Computed values

Mo (molybdenum) [No. 229], brittle cleavage along a (100) sheet of Pb solutes occupying Mo lattice sites, Pb areal density 2.52 nm⁻², i.e. 1 per 4 in-plane primitive cells, uncharged cell, interlayer spacing 1.58 Å at the cut; PBEsol on rescaled r²SCAN geometries (remark: not checked against measurements; may be of another magnetic state); change in the rigid work of separation per Pb atom (from the pure crystal's) -3.54 eV; peak traction (in rigid separation, estimated at r2SCAN's peak opening) 34.7 GPa; relative change in the peak traction (from the pure crystal's, estimated at r2SCAN's peak opening) -17.8 %